[HSE06 on r²SCAN geometries] low-density amorphous structure of InGaZnO4 at 5.53 grams per cubic centimetre, O atom (bonded to 2 In, 1 Ga and 1 Zn; 3.20 Å from the defect) at an O vacancy (charge 0; the missing O was bonded to 1 In, 1 Ga and 1 Zn; nearest metals Ga at 1.5 Å, Zn at 1.7 Å, In at 2.1 Å, Ga at 2.8 Å and Ga at 3.3 Å) (remark: such values missed their lab check; a learned potential made the glass): ¹⁷O quadrupole coupling C_Q (eQV_zz/h) = -2.01 MHz